At the r2SCAN molecular dynamics level, the recoil ejection of SiH from the surface of HBr-modified Si(100) (0.8 HBr nm⁻² added to the bare p(2×2) buckled-dimer surface) (8.174 eV center-of-mass recoil of SiH along the outward normal, with its Si atom 2.02 Å below the highest atom and 3 Si-Si bonds to the substrate, cell area 1.18 nm², T = 0 K, one trajectory) shows a maximum pull-back force F_max(SiH) of 4.76 eV/Å, an outward normal displacement Δz of SiH at the force maximum of 1.05 Å, an emission angle θ with respect to the surface normal as the SiH comes clear of 70 degrees, a lateral kinetic energy of SiH as it clears the surface of 0.55 eV, a kinetic energy of the SiH group about its centre of mass as it comes free of 0.04 eV and an E_kin of the slab at the instant the ejected SiH clears the surface of 0.48 eV.